First-principles data

compound	system	functional	remark	electronic adsorption energy ΔE_ads, exothermic negative [eV]
GaMe3 adsorbed on amorphous SiO2 with 4.1 Si-CH3 per nm²	intact molecule, surface coverage 0.69 nm^-2	rev-vdW-DF2//r2SCAN+rVV10	not checked against measurements; one small patch, and a learned potential made the glass; at best metastable, as a reacted form is lower in r2SCAN+rVV10	-0.51